DFT results

Within LDA, a perovskite SrTiO₃ supercell of 4 formula units with 2 O replaced by N and another 1 O removed (lowest arrangement found, stress-free, space group P1, pseudocubic axes a ≤ b ≤ c) (remark: the same calculation in r2SCAN+rVV10 missed its lab check; the cell is polar, so this may be a frozen ferroelectric's response; omits the quantum motion that keeps real SrTiO3 non-polar) is found to have a soft-mode frequency (E ∥ a) of 169 cm^-1, a soft-mode frequency ωs in the b direction of 179 cm^-1, a c-axis soft-mode frequency of 70 cm^-1, a soft-mode share of the a-axis lattice permittivity of 0.11, a soft-mode dielectric strength normalised to the sum over all polar phonons (E ∥ b) of 0.18 and a proportion of the ionic dielectric response along c arising from the soft phonon of 0.12.
Within LDA, TiO₂ in the rutile structure with Ti partially replaced by Mg and Ta (1 and 2, respectively, in 8 formula units) (lowest arrangement found, stress-free, space group Imm2, the ideal rutile cell's axes a ≤ b) (remark: the same calculation in r2SCAN+rVV10 missed its lab check; functionals disagree on how polar it is; the cell is polar, so this may be a frozen ferroelectric's response; undoped rutile TiO2 comes out much too soft) is found to have a soft-mode frequency (E ∥ a) of 41 cm^-1, a soft-mode frequency ωs in the b direction of 41 cm^-1, a c-axis soft-mode frequency of 95 cm^-1, a soft-mode share of the a-axis lattice permittivity of 0.76, a soft-mode dielectric strength normalised to the sum over all polar phonons (E ∥ b) of 0.76 and a proportion of the ionic dielectric response along c arising from the soft phonon of 0.54.
anatase TiO2 with 4 Al for Ti and 2 O vacancies in 12 formula units (lowest arrangement found, stress-free, space group C2/c, the ideal anatase cell's axes a ≤ b) was studied in r²SCAN+rVV10 (remark: this method missed its lab check), where its soft-mode frequency (E ∥ a) equals 206 cm^-1, its soft-mode frequency ωs in the b direction equals 321 cm^-1, its c-axis soft-mode frequency equals 355 cm^-1, its soft-mode share of the a-axis lattice permittivity equals 0.22, its soft-mode dielectric strength normalised to the sum over all polar phonons (E ∥ b) equals 0.34 and its proportion of the ionic dielectric response along c arising from the soft phonon equals 0.13.
Within r²SCAN+rVV10, TiO₂ in the rutile structure with Y on 2 of the Ti sites and 1 O site left vacant in 24 formula units (lowest arrangement found, stress-free, space group P1, the ideal rutile cell's axes a ≤ b) (remark: this method missed its lab check; the rutile cell can't hold a distortion that may lower it; the cell is polar, so this may be a frozen ferroelectric's response; undoped rutile TiO2 comes out much too soft) is found to have a soft-mode frequency (E ∥ a) of 125 cm^-1, a soft-mode frequency ωs in the b direction of 39 cm^-1, a c-axis soft-mode frequency of 39 cm^-1, a soft-mode share of the a-axis lattice permittivity of 0.08, a soft-mode dielectric strength normalised to the sum over all polar phonons (E ∥ b) of 0.29 and a proportion of the ionic dielectric response along c arising from the soft phonon of 0.26.